DFT results

Q: What does LDA (VWN) give for AlNi$_{2}$Ti (Fm$\bar{3}$m, cubic)?
A: The DOS near E$_{F}$ (about ±0.2 eV) is 0.854 states/eV per atom and the mean Fermi velocity ⟨v$_{F}$⟩ is 3.080 10⁵ m/s.

Q: What does r²SCAN give for SnNi$_{7}$ (P$\bar{6}$m2, hexagonal) (biaxially strained by -3.6% in the (0001) plane)?
A: The DOS near E$_{F}$ (about ±0.2 eV) is 1.115 states/eV per atom, the DOS spin polarization near E$_{F}$ is -63.08 %, the maximum local spin moment is 0.682 Bohr magnetons, the strain energy per atom is 38.74 meV per atom and the average in-plane normal stress (+ tensile, − compressive) is -16.18 GPa.